DFT results

- Mg2AsN3 (Cmc21): an optimally tuned hybrid (PBE-based, with a spin-orbit correction) calculated direct–fundamental bandgap difference (optimally tuned hybrid functional) 0.10 eV
- Ca2Nb2O7 (calcium pyroniobate) (Fd-3m): an optimally tuned hybrid (PBE-based, with a spin-orbit correction) calculated direct–fundamental bandgap difference (optimally tuned hybrid functional) 0.00 eV
- CsSO3F (P21/c): an optimally tuned hybrid (PBE-based, with a spin-orbit correction) calculated direct–fundamental bandgap difference (optimally tuned hybrid functional) 0.00 eV
- alumotantite (aluminum orthotantalate): an optimally tuned hybrid (PBE-based, with a spin-orbit correction) calculated direct–fundamental bandgap difference (optimally tuned hybrid functional) 0.03 eV
- calcite calcium carbonate: an optimally tuned hybrid (PBE-based) calculated direct–fundamental bandgap difference (optimally tuned hybrid functional) 0.24 eV, tuned fraction of short-range exact exchange 36.3 %, Wannier function spread (tuning orbital) 1.62 Å²
- theta-aluminum(III) oxide: an optimally tuned hybrid (PBE-based) calculated direct–fundamental bandgap difference (optimally tuned hybrid functional) 0.31 eV, tuned fraction of short-range exact exchange 36.8 %, Wannier function spread (tuning orbital) 0.85 Å²